| Formula | Space group | Method | V/N [A^3/atom] |
|---|---|---|---|
| ordered In0.75Ga0.25As | Amm2, No. 38 | DFT (PBEsol) | 28.3 |